Formula, System, Theory, Result
InCl6³⁻ (aq), "octahedral, spin multiplicity 1", B3LYP-D4/C-PCM with no outer waters, vibrational ZPE 12.6 kJ/mol; harmonic symmetric stretching wavenumber ν_s(In–ligand) 233 cm⁻¹; coordination number of the In center 6
aqueous [Cu(CN)3]²⁻, "trigonal planar, singlet, ligand bound by 3 C; ligand, in any protonation state: cyanide", B3LYP-D4/C-PCM with no outer waters, vibrational ZPE 56.5 kJ/mol; coordination number of the Cu center 3
monoanion [GeF3]⁻ in water solution, "trigonal pyramidal, S = 0", B3LYP-D4/C-PCM with no outer waters, vibrational ZPE 12.3 kJ/mol; harmonic symmetric stretching wavenumber ν_s(Ge–ligand) 506 cm⁻¹; coordination number of the Ge center 3
IrCl6³⁻ (aq), "octahedral, spin multiplicity 1", B3LYP-D4/C-PCM with no outer waters, vibrational ZPE 16.9 kJ/mol; harmonic symmetric stretching wavenumber ν_s(Ir–ligand) 285 cm⁻¹; coordination number of the Ir center 6
C3H3N2⁻(aq), "singlet; ligand, in any protonation state: pyrazole", B3LYP-D4/C-PCM with no outer waters, vibrational ZPE 150.2 kJ/mol
[CeF5]²⁻ in aqueous solution, "trigonal bipyramidal, doublet", B3LYP-D4/C-PCM with no outer waters, vibrational ZPE 12.8 kJ/mol; harmonic symmetric stretching wavenumber ν_s(Ce–ligand) 382 cm⁻¹; coordination number of the Ce center 5
aqueous [MoO2(C2O4)2]²⁻, "distorted octahedral, singlet, ligand bound by 4 carboxyl O; ligand, in any protonation state: oxalate", B3LYP-D4/C-PCM with no outer waters, vibrational ZPE 155.2 kJ/mol; coordination number of the Mo center 6
monoanion [AgI2]⁻ in water solution, "singlet state, linear geometry", B3LYP-D4/C-PCM with no outer waters, vibrational ZPE 2.4 kJ/mol; harmonic symmetric stretching wavenumber ν_s(Ag–ligand) 113 cm⁻¹; coordination number of the Ag center 2
aqueous [TeOF6]²⁻, "pentagonal bipyramidal, singlet", B3LYP-D4/C-PCM with no outer waters, vibrational ZPE 38.1 kJ/mol; coordination number of the Te center 7